DFT results

K7Ga9S16 in P1 / r2SCAN+rVV10 / ΔH_f: -1.16 eV atom⁻¹